crystal & symmetry & case & functional & remark & result \\
\hline
reaction CoCp2(g) + 2 SiH4(g) → CoSi2(s) + 5 C2H2(g) + 4 H2(g) & - & - & RPBE//rev-vdW-DF2 & this method missed its lab check, putting depositions too far uphill & electronic energy of reaction 7.87 eV; reaction free energy at 200 °C with each gas at 1 bar 3.23 eV; reaction free energy at 300 °C with each gas at 1 bar 2.37 eV; reaction free energy at 400 °C with each gas at 1 bar 1.50 eV \\
bare NiSi(010), in the setting Pnma, whose b is the shortest axis & - & surface Ni atom (bonded to 5 Si, and to Cl and Nb of the adsorbate; 0.3 Å above the adsorbate-free surface's top heavy atom) beside reacted NbCl5 (split into Cl3Nb (on Ni and Si), Cl (on Si) and Cl (on Ni and Si)), coverage 0.89 per nm² & r2SCAN on r2SCAN+rVV10 geometries & the thin slab distorts; the surface is metastable, as it has a lower form; other products may be lower & ground-state q$_{Bader}$(Ni) -0.21 e; final-state Bader charge of Ni, including the core-hole charge 0.12 e \\
trimolybdenum silicide (Mo$_3$Si) & #223 & Cr$_3$Si structure, sheared on the (001) plane in the [010] direction, all other stresses zero & DFT (r2SCAN) & - & minimum acoustic wave modulus ρv_min² (21% shear strain) 51.4 GPa; minimum acoustic wave modulus ρv_min² (28% shear strain) 29.4 GPa \\
clean platinum (111) surface & - & ordered monolayer of the alkyne C14H26 (R-C≡CH → RCC* + ½ H2, R = dodecyl), 5 molecules/nm², 1 per cell & optB88-vdW on rev-vdW-DF2 geometries & not checked against measurements & average reaction energy per adsorbate (uncoated surface and gas as reference, negative = favourable) -2.40 eV \\